P4mm KNbO3(001) slab between two SrO-terminated SrIrO3(001) electrodes held at the same potential, 17 cation planes thick, ending in NbO2, cubic perovskite SrIrO3 strained to fit the film, abrupt single-domain model, at the interface that the polarization points away from / r2SCAN+rVV10 (remark: not checked against measurements) / areal density of Nb(film)–Sr(electrode) contacts: 25.4 per nm² / min. contact length (film Nb to electrode Sr): 3.53 Å / average Nb(film)–Sr(electrode) bond length: 3.53 Å / areal density of K(film)–Sr(electrode) contacts: 6.3 per nm² / min. contact length (film K to electrode Sr): 4.14 Å / average K(film)–Sr(electrode) bond length: 4.14 Å